Simulation summary

titanium silver nitride (Ti3AgN) (space group Cmcm) | DFT (r2SCAN) | resistivity times mean free path along worst axis 23.1 ×10⁻¹⁶ Ω m²
Mg-Ru-Ga compound MgRuGa2 (space group Cmcm) | DFT (r2SCAN) | resistivity times mean free path along worst axis 47.5 ×10⁻¹⁶ Ω m²
Ba-Pt-Ga compound Ba3Pt4Ga2 (space group C2/m) | DFT (r2SCAN) | resistivity times mean free path along worst axis 60.5 ×10⁻¹⁶ Ω m²
zirconium titanium carbide (Zr2Ti2C3) (space group C2/m) | DFT (r2SCAN) | resistivity times mean free path along worst axis 39.5 ×10⁻¹⁶ Ω m²
Ni12ZnSi3 (space group P4/mmm) | DFT (r2SCAN) | resistivity times mean free path along worst axis 28.8 ×10⁻¹⁶ Ω m² | spin polarisation of current 17 %
Ba7Au4O (space group C2/m) | DFT (r2SCAN) | resistivity times mean free path along worst axis 43.0 ×10⁻¹⁶ Ω m²
Sc-Hf-Ti compound ScHf4Ti (space group C2) | DFT (r2SCAN) | resistivity times mean free path along worst axis 23.8 ×10⁻¹⁶ Ω m²
La-Cu-Al compound La2CuAl7 (space group P-4m2) | DFT (r2SCAN) | resistivity times mean free path along worst axis 42.5 ×10⁻¹⁶ Ω m²
calcium germanide (Ca5Ge4) (space group C2/m) | DFT (r2SCAN) | resistivity times mean free path along worst axis 152 ×10⁻¹⁶ Ω m²
Ir-Sn compound Ir2Sn3 (space group P63/mmc) | DFT (r2SCAN) | resistivity times mean free path along worst axis 37.1 ×10⁻¹⁶ Ω m²
Mg-Ir-Ga compound Mg2IrGa3 (space group R-3m) | DFT (r2SCAN) | resistivity times mean free path along worst axis 14.3 ×10⁻¹⁶ Ω m²
LaAuAl (space group Pnma) | DFT (r2SCAN) | resistivity times mean free path along worst axis 21.5 ×10⁻¹⁶ Ω m²